Simulation summary

Calculations on self-trapped holes (a peroxide at charge +2) in amorphous In-Ga-Zn oxide (In:Ga:Zn = 1:4:1) (on atoms within a few Å of an O site at the top of the valence band, originally bonded to Ga at 1.83 Å, Ga at 1.84 Å, Zn at 1.96 Å, Fermi level at the conduction band minimum, against the perfect film) with r²SCAN (remark: a learned potential made the glass; not checked against measurements, and a related check on crystals missed; one site in one model) yield an E$_{f}$ (q = +2) of 3.39 eV.

With GGA-PBEsol, we obtain for a periodically ordered alloy containing 1 Ti_Si per 16 Si lattice sites in Si (Fd-3m) (cell formula Si$_{15}$Ti, SG F-43m, charge 0, tensile axis [111], other σ$_{ij}$ = 0) a true axial stress σ$_{t}$ under 1% tensile strain of 1.18 GPa, a true axial stress σ$_{t}$ under 2.5% tensile strain of 2.98 GPa, a true axial stress σ$_{t}$ under 5% tensile strain of 5.98 GPa, a true axial stress σ$_{t}$ under 7.5% tensile strain of 8.84 GPa, a true axial stress σ$_{t}$ under 10% tensile strain of 11.5 GPa and a true axial stress σ$_{t}$ under 12.5% tensile strain of 13.8 GPa.

With r2SCAN+rVV10, we obtain for wurtzite-structure GaN containing 4.17 at.% zinc and 2.08 at.% tantalum relative to total cations (no applied stress, one SQS realization with cell contents Ga$_{45}$Zn$_{2}$TaN$_{48}$, uniformly poled (one domain)) (remark: not checked against measurements) a C11 of 352 GPa, a C12 of 136 GPa, a C13 of 101 GPa, a C33 of 385 GPa and a C44 of 93 GPa.

Calculations on a coherent epitaxial Cu film on Pt(110) (2 ML) with r2SCAN+rVV10 (remark: the slab's magnetism may be an artefact) yield a WF of 4.22 eV, a nearest-neighbour distance between first-layer atoms and substrate Pt atoms of 2.67 Å, a Bader atomic charge averaged over the first layer of 0.22 e, an absolute Hirshfeld spin moment per atom of the top layer of 0.02 μ_B and a surface-layer d-band centre with respect to the Fermi level of -2.09 eV.